Computed values

* cubic perovskite KSnI3 [Pm-3m]: GW (G0W0@PBE) theoretical VBM–CBM gap 0.8 eV
* AlSb, freestanding sheet: GGA-PBEsol (remark: without LO-TO splitting) highest optical phonon frequency at Γ 314 cm⁻¹